First-principles data

Within DFT-HSE06, Hf2NbV5S12 [P1] is found to have a unit-cell edge length a of 7.587 Å, a lattice parameter b of 7.595 Å, a cell length c of 7.679 Å, a density of 4.568 g/cm3, a mean NN distance of 2.336 Å and a shortest bond length from Nb to its first coordination sphere of 2.373 Å. In3N2As [I-4m2] was studied in DFT (LDA), where its calculated bandgap energy equals 0.00 eV. the magnesium nitride Mg3N2 [R-3c] was studied in CAM-B3LYP, where its cell volume per atom equals 11.7 Å3/atom. Within rVV10, In4TeSe2S [Cm] (-1.5% (100) biaxial strain) is found to have a frequency of the lowest Γ-point optical mode (negative values denote imaginary frequencies) of 37.10 cm^-1. Al2PdIr2FeTi2 [P-4m2] (+2% (001) biaxial strain) was studied in HSE12s, where its magnetic moment equals 0.23 μ_B/atom. the Ta-Mo compound Ta5Mo3 [P4/mmm] was studied in optB86b-vdW, where its density of states N(E) averaged over approximately E_F ± 0.2 eV equals 0.895 states/eV per atom. ordered Si0.5Sn0.5 [Fmmm] (+1.6% (010) biaxial strain) was studied in DFT-PBEsol, where its strain energy E_s equals 3.870 meV/atom and its mean biaxial stress (tension positive) equals 1.409 GPa. the barium hafnium sulfide Ba2HfS4 [I4/mmm] was studied in r2SCANh, where its calculated bandgap energy equals 1.70 eV. Within rVV10, AlAsSiSe [P3m1] (+2% [11-20] uniaxial strain) is found to have a strain energy E_s of 2.832 meV/atom and a uniaxial tensile stress (negative in compression) of 1.798 GPa. Within DFT-PBEsol, Sc2Zr2O7 [Fd-3m] is found to have a CBM effective mass of 0.65 m₀. Within DFT-PBEsol, Al3GaInScP6 [P3] is found to have a static k value of 12.2. Within DFT-PBEsol, cristobalite-type PNO [I2_12_12_1] (-0.8% [100] uniaxial strain) is found to have a frequency of the lowest Γ-point optical mode (negative values denote imaginary frequencies) of 218.2 cm^-1, a mean electronic dielectric constant ε_∞ of 3.245 and a n_avg (long-wavelength limit, mean over directions) of 1.802. CdCu2SiSeTe3 [Cm] was studied in DFT-PBEsol, where its arithmetic mean of the Voigt and Reuss shear moduli equals 23.54 GPa, its Hill-averaged Young's modulus equals 62.34 GPa, its Poisson's ratio ν_H in the Hill approximation equals 0.324, its v_L (polycrystal) equals 3.930 km s⁻¹ and its transverse sound velocity v_t of the polycrystalline aggregate equals 2.005 km s⁻¹. GaAlY6CN [F-43m] was studied in MACE-MPA-0 (machine-learned potential), where its cell volume per atom equals 22.3 Å3/atom. Within DFT-PBEsol, half-Heusler IrTiAs is found to have a m_h* (harmonic average over directions) of 0.419 m₀, an arithmetic mean of the Voigt and Reuss shear moduli of 66.34 GPa, a Hill-averaged Young's modulus of 177.9 GPa, a C11 of 251.5 GPa and a C12 of 154.2 GPa. Within SevenNet-0 (machine-learned potential), the Nb-W compound NbW [Amm2] is found to have a cell volume per atom of 17.1 Å3/atom.